Calculations on the band of the bend of OH bonded to Hf and Si (one mode per cell) at the reacting site before the step O-H* + O-HfBr3* → (O)2HfBr2* + HBr (earlier: HfBr4 binds at O-H and loses Br as HBr) on amorphous SiO$_2$ slab bearing 4.1 OH per square nanometer of surface (1.5 nm² cell) with rev-vdW-DF2 (remark: such values missed their lab check in r2SCAN+rVV10; one small patch, and a learned potential made the glass) yield a band position (harmonic approximation) of 1182 cm-1.